Computed values

At the HSE06-D3//r²SCAN+rVV10 level, AlMe3 adsorbed on dried amorphous SiO2, with strained, exposed Si and 1.4 free OH per nm² (coverage 0.69 per nm², intact) (remark: the same calculation in r2SCAN+rVV10 missed its lab check; partly dissociated, with a bond stretched by over 18%; one small patch, and a learned potential made the glass; counts from the monomer, though the vapour can be largely dimers; the surface is metastable, as it has a lower form; at best metastable, as a reacted form is lower in r2SCAN+rVV10) shows an adsorption energy, negative when adsorption is favourable of -1.53 eV.